{"compound": "Rh(CH2CCH2)(CO)2/RhSi(011) (MnP-type, Si-terminated, axes b < a < c)", "method": "rev-vdW-DF2", "minimum bond length from adsorbed-species rhodium to surface silicon [Å]": 2.43, "nearest-neighbour distance from adsorbate Rh to surface Rh [Å]": 2.76, "minimum bond length from adsorbed-species carbon to surface silicon [Å]": 1.91, "minimum bond length from adsorbed-species carbon to surface rhodium [Å]": 2.10, "r_max(Rh–C), adsorbate-internal bonds [Å]": 2.19, "maximum C-C bond length within the adsorbate [Å]": 1.54}
{"compound": "Rh(acac)2 adsorbed on Si-precovered Rh(111) (15.9 Si/nm²)", "system": "1.57 nm² cell, acac: acetylacetonate", "method": "rev-vdW-DF2", "minimum bond length from adsorbed-species rhodium to surface silicon [Å]": 2.23, "minimum bond length from adsorbed-species carbon to surface silicon [Å]": 1.96, "minimum bond length from adsorbed-species oxygen to surface silicon [Å]": 1.69, "maximum C-C bond length within the adsorbate [Å]": 1.55, "r_max(Rh–O), adsorbate-internal bonds [Å]": 2.22, "r_max(C–O), adsorbate-internal bonds [Å]": 1.43}